Computed values

| formula | space group | case | functional | work function [eV] | lab value |
|---|---|---|---|---|---|
| orthorhombic Ni3Sn(100) surface | Pmmn | 6.4 Å thick film | DFT (r2SCAN) | 4.8 | - |
| FeB-type titanium monosilicide(100) surface | Pnma | 6.5 Å thick film | vdW-DF-C09 | 2.8 | - |
| cubic MnAl12(001) surface | Im-3 | 11.1 Å thick film | WC | 4.0 | - |
| monoclinic HfTi3N4(010) surface | C2/m | 7.7 Å thick film | DFT (r2SCAN) | 3.1 | - |
| orthorhombic Cu3Zn2(001) surface | Immm | 20.0 Å thick film | DFT (PBE) | 4.4 | - |
| RhBi | - | slab model of the (10-10) surface, slab thickness of about 7 Å | RPBE | 4.0 | - |
| WC-type niobium mononitride(11-20) surface | - | 8.9 Å thick film | DFT (r2SCAN) | 4.2 | NbN (phase not stated): work function = 3.92 eV |
| Ag2InSn | - | (010) film, about 10 Å thick (on the ordered crystal's own axes), with Al for the outermost In | DFT (PBEsol) | 4.4 | - |
| RuCoSi2 | - | (001) film, about 9 Å thick | DFT (PBEsol) | 4.6 | - |
| orthorhombic TaW3Mo(010) surface | Fmm2 | 6.7 Å thick film | DFT (PBEsol) | 4.9 | - |
| TiMoS4 | Pm | sheet, 2 layers | DFT (LDA) | 6.3 | - |
| In | Im-3m | (001) surface, 9.5 Å film | DFT (PBEsol) | 3.7 | In (tetragonal, In type, I4/mmm): work function = 4.08 eV |
| ZrGa3 | - | (100) film, about 10 Å thick, with Al for the outermost Ga | DFT (LDA) | 4.4 | - |
| orthorhombic nickel germanide(010) surface | Pnma | 8.6 Å thick film | DFT (LDA) | 4.8 | - |
| fcc copper(001) surface | - | 8.9 Å thick film | DFT (r2SCAN) | 4.4 | work function = 4.59 eV (fcc, single crystal, (001) face) |
| rhombohedral NiHgAl4(11-20) surface | R-3m | 4.1 Å thick film | DFT (LDA) | 4.2 | - |
| PdInSn2 | P-3m1 | (11-20) surface, 6.7 Å film | DFT (PBEsol) | 4.4 | - |
| MoAlB MAB phase(001) surface | - | 4.6 Å thick film | DFT (PBEsol) | 4.4 | - |
| orthorhombic ZrSi2 (zirconium disilicide) | Cmcm | (001)-oriented surface, 9.2 Å thick film | DFT (LDA) | 4.5 | ZrSi2 (Cmcm): work function = 3.95 eV |
| Li2AgCd | - | slab model of the (110) surface, slab thickness of about 9 Å | vdW-DF-C09 | 3.4 | - |
| rhombohedral CuTiO2(11-20) surface | R-3m | 8.7 Å thick film | DFT (PBEsol) | 3.3 | - |
| PtNiGeSi | - | (110) film, about 7 Å thick ({110} on the underlying tetragonal axes), with Ti for the outermost Ge | DFT (PBEsol) | 4.4 | - |
| L12 scandium trialuminide(111) surface | Pm-3m | 11.8 Å thick film | DFT (LDA) | 4.5 | - |
| tetragonal Si2CGe(100) surface | P-4m2 | 12.2 Å thick film | PBE+D3(BJ) | 4.3 | - |